Simulation summary

Formula, Symmetry, Case, Functional, Result
CaAu2Si2 (calcium gold silicide), No. 139, "(100) face, 6.5 Å film", r2SCAN+SOC, theoretical energy band gap 0.0 eV
Cs-K-Au compound CsK2Au2, -, "(100) film, about 10 Å thick (on the ordered crystal's own axes), with Na for the outermost K", DFT-r2SCAN, WF 2.5 eV
Hf-Ir-Zn compound HfIr2Zn, No. 225, "neutral vacancy on the hafnium sublattice (V_{Hf}), 32-atom cell, from the pure elements", r2SCAN+SOC, defect formation energy 5.4 eV
Ti2ZrMoC4 (titanium zirconium molybdenum carbide), No. 160, -, DFT-r2SCAN, mean atomic volume 11 Å³/atom
Co2LaSiP, No. 107, "(100) face, 5.9 Å film", DFT-PBEsol, WF 3.9 eV
K2YBiS4 (potassium yttrium bismuth sulfide), No. 10, -, DFT-PBEsol, theoretical maximum gap around the Fermi energy 2.120 eV; theoretical E_gap (HOMO-LUMO) 2.120 eV
V2Ta2CN3, No. 156, "neutral carbon self-interstitial (C_{i}), 32-atom cell", vdW-DF2, D(E) averaged from about 0.4 eV below to about 0.4 eV above E_F 0.595 states/eV per atom
ZrOTe, No. 129, "sheet, 2 layers", r2SCAN+D3(BJ), directionally averaged hole effective mass (harmonic mean) 0.328 m0